Calculated properties

When Fe3Co2 (Fmmm) is calculated with PET-OMat-S (machine-learned potential), the average volume per atom is 11.4 Å^3/atom.